Computed values

InAs (space group F-43m) doped with 2.8×10²⁰ cm⁻³ Sc occupying 1.56% of the In sublattice, regular array of uncharged dopant atoms, r2SCAN+rVV10-optimized cell of the undoped host, spin-orbit effects omitted
functional: TASK on r2SCAN geometries
remark: not checked against measurements
change in VBM energy due to doping, with the host atom cores as reference: -0.033 eV
VBM spectral weight: 97 %
proportion of the VBM wavefunction residing on Sc: 1.1 %
energy shift of the bottom of the conduction band on doping, with the cores of the host atoms lined up: 0.052 eV
Bloch character retained by the conduction band edge: 97 %
Sc-projected weight of the conduction-band edge: 0.2 %

silicon-doped γ-InSe, R3m, with Si substituting for 3.12% of the In atoms (5.3×10²⁰ /cm³), bulk vdW solid, neutral dopant array, site coordinated by 3 Se plus 1 In in the upper half of the layer (z), undoped-host lattice parameters from r2SCAN+rVV10, site point group 3m, SOC off
functional: HSE06 on r2SCAN+rVV10 geometries
remark: not checked against measurements; another form is close in energy, and other methods may prefer it
change in VBM energy due to doping, with the host atom cores as reference: -0.054 eV
VBM spectral weight: 97 %
proportion of the VBM wavefunction residing on Si: 0.4 %
energy shift of the bottom of the conduction band on doping, with the cores of the host atoms lined up: -0.124 eV
Bloch character retained by the conduction band edge: 96 %
Si-projected weight of the conduction-band edge: 2.1 %

Cd-doped GaP (F-43m, 6.25% of Ga sites substituted, 1.5×10²¹ cm⁻³), regularly spaced neutral dopants, constrained to the pristine r2SCAN cell, no SO coupling
functional: LAK on r2SCAN geometries
remark: not checked against measurements
change in VBM energy due to doping, with the host atom cores as reference: 0.208 eV
VBM spectral weight: 89 %
proportion of the VBM wavefunction residing on Cd: 5.2 %
energy shift of the bottom of the conduction band on doping, with the cores of the host atoms lined up: 0.133 eV
Bloch character retained by the conduction band edge: 96 %
Cd-projected weight of the conduction-band edge: 2.4 %

ZnSe (space group F-43m) doped with 3.4×10²⁰ cm⁻³ N occupying 1.56% of the Se sublattice, regularly spaced neutral dopants, constrained to the pristine r2SCAN cell, no SO coupling
functional: LAK on r2SCAN geometries
remark: not checked against measurements
change in VBM energy due to doping, with the host atom cores as reference: 0.020 eV
VBM spectral weight: 97 %
proportion of the VBM wavefunction residing on N: 2.2 %
energy shift of the bottom of the conduction band on doping, with the cores of the host atoms lined up: -0.072 eV
Bloch character retained by the conduction band edge: 96 %
N-projected weight of the conduction-band edge: 1.6 %

InP (space group F-43m) doped with 6.1×10²⁰ cm⁻³ Sb occupying 3.12% of the P sublattice, regular array of uncharged dopant atoms, r2SCAN+rVV10-optimized cell of the undoped host, spin-orbit effects omitted
functional: TASK on r2SCAN geometries
remark: not checked against measurements
change in VBM energy due to doping, with the host atom cores as reference: 0.075 eV
VBM spectral weight: 95 %
proportion of the VBM wavefunction residing on Sb: 8.2 %
energy shift of the bottom of the conduction band on doping, with the cores of the host atoms lined up: 0.022 eV
Bloch character retained by the conduction band edge: 96 %
Sb-projected weight of the conduction-band edge: 0.7 %

ZnSe (space group F-43m) doped with 6.9×10²⁰ cm⁻³ Cl occupying 3.12% of the Se sublattice, regularly spaced neutral dopants, constrained to the pristine r2SCAN cell, no SO coupling
functional: TASK on r2SCAN geometries
remark: not checked against measurements
change in VBM energy due to doping, with the host atom cores as reference: -0.077 eV
VBM spectral weight: 96 %
proportion of the VBM wavefunction residing on Cl: 0.5 %
energy shift of the bottom of the conduction band on doping, with the cores of the host atoms lined up: -0.120 eV
Bloch character retained by the conduction band edge: 99 %
Cl-projected weight of the conduction-band edge: 1.4 %

α-Ga$_{2}$O$_{3}$ (R-3c) with Ge/(Ge+Ga) = 6.25% (2.6×10²¹ cm⁻³), regularly spaced neutral dopants, constrained to the pristine r2SCAN cell, no SO coupling
functional: LAK on r2SCAN geometries
remark: not checked against measurements
change in VBM energy due to doping, with the host atom cores as reference: -0.077 eV
VBM spectral weight: 97 %
proportion of the VBM wavefunction residing on Ge: 0.1 %
energy shift of the bottom of the conduction band on doping, with the cores of the host atoms lined up: -0.269 eV
Bloch character retained by the conduction band edge: 97 %
Ge-projected weight of the conduction-band edge: 7.0 %

Ge:O (Fd-3m, [O] = 6.8×10²⁰ cm⁻³, 1.56% of Ge sites), periodic array of neutral dopants, at the undoped r2SCAN lattice, site symmetry mm2, no spin-orbit coupling, conduction band edge taken at L
functional: HSE06 on r2SCAN geometries
remark: not checked against measurements; another form is close in energy, and other methods may prefer it
change in VBM energy due to doping, with the host atom cores as reference: -0.132 eV
VBM spectral weight: 75 %
proportion of the VBM wavefunction residing on O: 1.2 %
energy shift of the bottom of the conduction band on doping, with the cores of the host atoms lined up: 0.056 eV
Bloch character retained by the conduction band edge: 81 %
O-projected weight of the conduction-band edge: 0.3 %

InGaZnO$_{4}$ (R3m) doped with lanthanum to 7.7×10²⁰ atoms/cm³ (6.25% of the zinc sites), crystalline, Ga and Zn in distinct layers, ordered neutral dopants, lattice constants fixed at pristine r2SCAN values, SOC neglected
functional: LAK on r2SCAN geometries
remark: not checked against measurements
change in VBM energy due to doping, with the host atom cores as reference: -0.082 eV
VBM spectral weight: 86 %
proportion of the VBM wavefunction residing on La: 0.1 %
energy shift of the bottom of the conduction band on doping, with the cores of the host atoms lined up: 0.032 eV
Bloch character retained by the conduction band edge: 96 %
La-projected weight of the conduction-band edge: 0.4 %

Si$_{3}$Ge:B (P-4m2, [B] = 1.9×10²⁰ cm⁻³, 0.521% of Si sites), ordered alloy, supercell with periodic neutral dopants, site neighbouring 4 Si, lattice constants from r2SCAN for the undoped host, -42m site, no spin-orbit
functional: TASK on r2SCAN geometries
remark: not checked against measurements; another form is close in energy, and other methods may prefer it
change in VBM energy due to doping, with the host atom cores as reference: 0.029 eV
VBM spectral weight: 99 %
proportion of the VBM wavefunction residing on B: 0.8 %
energy shift of the bottom of the conduction band on doping, with the cores of the host atoms lined up: 0.009 eV
Bloch character retained by the conduction band edge: 100 %
B-projected weight of the conduction-band edge: 0.0 %

GaAs (F-43m) with F on 3.12% of the As sites (6.9×10²⁰ cm⁻³), periodic array of neutral dopants, at the undoped r2SCAN lattice, site symmetry mm2, no spin-orbit coupling
functional: DFT (r2SCAN)
remark: not checked against measurements
change in VBM energy due to doping, with the host atom cores as reference: -0.093 eV
VBM spectral weight: 86 %
proportion of the VBM wavefunction residing on F: 0.4 %
energy shift of the bottom of the conduction band on doping, with the cores of the host atoms lined up: 0.121 eV
Bloch character retained by the conduction band edge: 79 %
F-projected weight of the conduction-band edge: 0.1 %

2H-WSe2 (P63/mmc) with Br on 2.08% of the Se sites (6.7×10²⁰ cm⁻³), bulk layered crystal, periodic array of neutral dopants, at the undoped r2SCAN+rVV10 lattice, no spin-orbit coupling
functional: TASK on r2SCAN+rVV10 geometries
remark: not checked against measurements
change in VBM energy due to doping, with the host atom cores as reference: -0.029 eV
VBM spectral weight: 99 %
proportion of the VBM wavefunction residing on Br: 0.2 %
difference in valence band edge energy between spin channels (minority minus majority): 0.012 eV
energy shift of the bottom of the conduction band on doping, with the cores of the host atoms lined up: -0.077 eV
Bloch character retained by the conduction band edge: 91 %